Simulation summary

At the HSE level, NpO2Cl2 [Pnma, No. 62] shows a calculated direct band gap of 2.70 eV.

According to r2SCAN+rVV10 shifted to the HSE06 gap, C4H5O4NS [P-1, No. 2] has an optical absorption edge at 1 μm⁻¹ (direct transitions only) of 4.86 eV, a calculated offset of the absorption onset above the band gap of 0.06 eV, an optical absorption edge at 10 μm⁻¹ (direct transitions only) of 4.87 eV, an α_dir(589 nm) of 0.00 per μm and a maximum theoretical PV efficiency for a 0.5-micrometer-thick absorber (direct absorption only) of 0.0 %.

According to HSE, Cs2ZnGeS4 [Fddd, No. 70] has a calculated direct band gap of 3.98 eV and a bandgap calculated with spin–orbit coupling (SOC) of 3.97 eV.

At the r²SCAN level, CaY3Pt2 [Pmc2_1, No. 26] shows an unscreened Drude ħω_p of 2.05 eV, a smallest principal value of unscreened ħω_p of 1.55 eV, a first (lowest) plasmon energy of 12.20 eV, a plasmonic FOM (−Re ε/Im ε) at 633 nm of 0.16, an opaque-surface solar absorptance α_sol of 49 % and a luminous transmittance of a 10 nm thick film of 36 %.

According to r2SCAN+rVV10, C11H17NO3S [P-1, No. 2] has a formation energy relative to the convex hull of 161 meV/atom, an atomization energy per atom of 4.53 eV/atom and a ρ_calc of 1.42 g/cc.

According to r2SCAN+U, RbBaMoF6 [P-31c, No. 163] has a formation energy of -3.3 eV/atom.

According to r²SCAN, Sc7PS5 [Cmcm, No. 63] has a volume per atom of 18 Å³ per atom.

According to r2SCAN+U, CuIrTeO6 [C2/c, No. 15] has a size of the spin moment per copper atom with spin-orbit interaction included of 0.69 μ_B, a size of the spin moment per iridium atom with spin-orbit interaction included of 0.37 μ_B and a total spin magnetic moment with spin-orbit coupling of 1.74 μB per formula unit.

At the r2SCAN+SOC level, FeSbTe [Pmn2_1, No. 31] shows a m_orb(Fe) for M ∥ c of 0.061 μ_B, a m_orb(Te) for M ∥ c of -0.003 μ_B, an orbital moment μ_L of Fe for b-axis magnetisation of 0.073 μ_B and an orbital moment μ_L of Te for b-axis magnetisation of -0.001 μ_B.

At the r²SCAN level, In7Sn2 [P-31m, No. 162] shows an In 5s PDOS at E_F (states/eV/In atom) of 0.15, an In 5p PDOS at E_F (states/eV/In atom) of 0.32, a Sn 5s PDOS at E_F (states/eV/Sn atom) of 0.081 and a Sn 5p PDOS at E_F (states/eV/Sn atom) of 0.46.

At the r²SCAN level, BiZn2O2(PO4) [Pnma, No. 62] shows a pressure coefficient of the band gap dE_g/dP of 2.7 meV/GPa, a calculated volume deformation potential of the band gap a_V of -0.29 eV, a calculated derivative of the smallest direct gap with respect to ln V of -0.45 eV and a bulk modulus of 108 GPa.

According to r²SCAN, Mg3Hf2 [R-3m, No. 166] has a Hf 5d PDOS at E_F (states/eV/Hf atom) of 0.57.